Simulation summary

Within PBE0-D3(BJ) on r²SCAN+rVV10 geometries, the reaction Si-H + H2O → Si-OH + H2 of one molecule with one Si-H bond in a-Si:H supercell of composition H<sub>12</sub>Si<sub>108</sub> (hydrogen atomic fraction 10%) (at one 1.5 Å bond picked as typical, with the attacked Si bonded to 2 H and 2 Si, and the leaving H to 1 Si) (remark: a learned potential made the glass) is found to have a theoretical gap of the cell at Γ (before the molecule comes) of 2.23 eV, a theoretical gap of the cell at Γ (with the molecule beside it, before it reacts) of 2.25 eV, a theoretical gap of the cell at Γ (at the transition state) of 2.22 eV and a theoretical gap of the cell at Γ (in the product) of 2.24 eV. Within PBE0-D3(BJ) on r²SCAN+rVV10 geometries, the reaction Si-H + H2S → Si-SH + H2 of one molecule with one Si-H bond in hydrogenated amorphous silicon carbonitride (SiCN:H) with 39% H (modelled as Si36N22C28H54) (at one 1.49 Å bond picked as typical, with the attacked Si bonded to H at 1.49, N at 1.73, N at 1.78 and C at 1.95 Å, and the leaving H to 1 Si) (remark: the glass is a bond-switching model) is found to have a theoretical gap of the cell at Γ (before the molecule comes) of 5.49 eV, a theoretical gap of the cell at Γ (with the molecule beside it, before it reacts) of 5.52 eV, a theoretical gap of the cell at Γ (at the transition state) of 5.31 eV and a theoretical gap of the cell at Γ (in the product) of 5.53 eV. The reaction P-O + HCl → P-Cl + H-O of one molecule with one P-O bond in glassy phosphosilicate network of composition Si<sub>32</sub>P<sub>4</sub>O<sub>74</sub> with 0.125 P atoms per Si (for one 1.6 Å P–O bond chosen for its low-energy transition state, attacked P coordinated by 4 O, leaving O by 2 P, P–O–P angle 133°) was studied in PBE0-D3(BJ) on r²SCAN+rVV10 geometries (remark: the glass is a bond-switching model; the highest of 2 saddles; a higher saddle may lie on the way), where its theoretical gap of the cell at Γ (at the transition state) equals 7.00 eV. Within PBE0-D3(BJ) on r²SCAN+rVV10 geometries, the reaction Si-O + H2 → Si-H + H-O of one molecule with one Si-O bond in SiOCN (amorphous, 11 at% H, model formula Si<sub>40</sub>O<sub>40</sub>N<sub>18</sub>C<sub>10</sub>H<sub>14</sub>) (site selected as typical, Si–O distance 1.63 Å, first shell of 3 O and 1 C for the attacked Si and 2 Si for the leaving O, Si–O–Si = 160°) (remark: the glass is a bond-switching model) is found to have a theoretical gap of the cell at Γ (before the molecule comes) of 6.67 eV, a theoretical gap of the cell at Γ (with the molecule beside it, before it reacts) of 6.73 eV, a theoretical gap of the cell at Γ (at the transition state) of 6.35 eV and a theoretical gap of the cell at Γ (in the product) of 6.74 eV. The reaction In-O + H2O → In-OH + H-O of one molecule with one In-O bond in glassy InGaZnO<sub>4</sub> (single 2.12 Å bond chosen for low E<sub>TS</sub>, 6 O around the attacked In, 1 Zn and 2 In around the leaving O, whose other bonds make 116° and 138° with this one) was studied in PBE0-D3(BJ) on r²SCAN+rVV10 geometries (remark: a learned potential made the glass), where its theoretical gap of the cell at Γ (before the molecule comes) equals 3.24 eV and its theoretical gap of the cell at Γ (with the molecule beside it, before it reacts) equals 3.44 eV. Within PBE0-D3(BJ) on r²SCAN+rVV10 geometries, the reaction Si-O + HCl → Si-Cl + H-O of one molecule with one Si-O bond in OSG (SiCOH) with one methyl group per Si atom (modeled as Si<sub>22</sub>C<sub>22</sub>O<sub>33</sub>H<sub>66</sub>) (site selected as typical, Si–O distance 1.63 Å, first shell of 3 O and 1 C for the attacked Si and 2 Si for the leaving O, Si–O–Si = 133°) (remark: the glass is a bond-switching model) is found to have a theoretical gap of the cell at Γ (before the molecule comes) of 7.60 eV, a theoretical gap of the cell at Γ (with the molecule beside it, before it reacts) of 7.63 eV, a theoretical gap of the cell at Γ (at the transition state) of 7.10 eV and a theoretical gap of the cell at Γ (in the product) of 7.59 eV. Within r²SCAN+rVV10, the reaction Si-O + H2O → Si-OH + H-O of one molecule with one Si-O bond in a-SiO<sub>2</sub> with a low mass density (one bond chosen as representative, 1.63 Å long, coordination 4 O at the attacked Si and 2 Si at the leaving O, angle at that O 127°) (remark: the glass is a bond-switching model) is found to have a theoretical gap of the cell at Γ (before the molecule comes) of 6.31 eV, a theoretical gap of the cell at Γ (with the molecule beside it, before it reacts) of 5.74 eV, a theoretical gap of the cell at Γ (at the transition state) of 5.97 eV and a theoretical gap of the cell at Γ (in the product) of 6.08 eV. The reaction Si-O + HF → Si-F + H-O of one molecule with one Si-O bond in organosilicate glass (SiCOH) with CH2 as a quarter of its bridges (modelled as Si32C16O48H32) (at one 1.63 Å bond picked for a low transition state, with the attacked Si bonded to 3 O and 1 C, and the leaving O to 2 Si at an angle of 138° to the bond) was studied in PBE0-D3(BJ) on r²SCAN+rVV10 geometries (remark: the glass is a bond-switching model; the highest of 2 saddles), where its theoretical gap of the cell at Γ (at the transition state) equals 7.16 eV.